Simulation summary

Q: What does r²SCAN give for Mg₂Ru₂Ge [P4/mbm, no. 127] (remark: the magnetic order is undecided)?
A: The total magnetic moment per atom is 0.1 μB per atom.

Task: estimate the r²SCAN result for CaCuN [P4/mmm, no. 123].
Answer: total magnetic moment per atom 0.0 μB per atom

Q: What does r²SCAN give for gallium antimonate [I4₁md, no. 109]?
A: The total magnetic moment per atom is 0.0 μB per atom.

Task: estimate the r²SCAN result for Mo2H3 [P-3m1].
Answer: total magnetic moment per atom 0.0 μB per atom

Q: What does r²SCAN give for Tl₂Cu₂Se₃ [I4/mmm, no. 139]?
A: The total magnetic moment per atom is 0.0 μB per atom.

Task: estimate the r²SCAN result for Na₂SrSnS₄ [I4̄2m, no. 121].
Answer: total magnetic moment per atom 0.0 μB per atom

Task: estimate the r2SCAN+rVV10 result for CsNa2Sb [Pmmn].
Answer: total magnetic moment per atom 0.0 μB per atom

Task: estimate the r²SCAN result for Zr₄N₃H [Pm3̄m, no. 221].
Answer: total magnetic moment per atom 0.0 μB per atom

Q: What does r²SCAN give for MgZnTiO₄ [Imma, no. 74]?
A: The total magnetic moment per atom is 0.0 μB per atom.

Task: estimate the GGA-PBE result for YPd3Pt2 [P6/mmm].
Answer: total magnetic moment per atom 0.0 μB per atom

Q: What does r2SCAN+rVV10 give for Tl₃LaCu₂Se₄ [C2/m, no. 12]?
A: The total magnetic moment per atom is 0.0 μB per atom.

Task: estimate the r²SCAN result for Ag₂MgF₄ [I4/mmm, no. 139].
Answer: total magnetic moment per atom 0.0 μB per atom

Task: estimate the HSE result for fluorite-type magnesium difluoride [Fm3̄m, no. 225].
Answer: total magnetic moment per atom 0.0 μB per atom

Q: What does r2SCAN+D4 give for BiBr3 [R-3]?
A: The total magnetic moment per atom is 0.0 μB per atom.

Task: estimate the r²SCAN result for Ba₄SnS₄F₄ [I4̄2m, no. 121].
Answer: total magnetic moment per atom 0.0 μB per atom

Q: What does r2SCAN+rVV10 give for Tl₂ZnGeSe₄ [I4̄2m, no. 121]?
A: The total magnetic moment per atom is 0.0 μB per atom.

Q: What does r²SCAN give for Mg₂Zn₃Ga [P6₃/mmc, no. 194]?
A: The total magnetic moment per atom is 0.0 μB per atom.

Task: estimate the r2SCAN+rVV10 result for HoMo₆Se₆S₂ [R3̄, no. 148] (remark: 4f moments left out).
Answer: total magnetic moment per atom 0.0 μB per atom

Task: estimate the r²SCAN result for caesium metaarsenite [I4̄, no. 82].
Answer: total magnetic moment per atom 0.0 μB per atom

Task: estimate the r²SCAN result for YRu₂Ga₂B [P4/mmm, no. 123].
Answer: total magnetic moment per atom 0.0 μB per atom

Task: estimate the rev-vdW-DF2 result for BaAlSi [P-6m2].
Answer: total magnetic moment per atom 0.0 μB per atom

Task: estimate the GGA-PBE result for YCuOTe [P4/nmm, no. 129].
Answer: total magnetic moment per atom 0.0 μB per atom

Q: What does r2SCAN+rVV10 give for La3Lu [Pm-3m]?
A: The total magnetic moment per atom is 0.0 μB per atom.

Task: estimate the GGA-PBEsol result for Ti₄In₂CN [P3̄m1, no. 164].
Answer: total magnetic moment per atom 0.0 μB per atom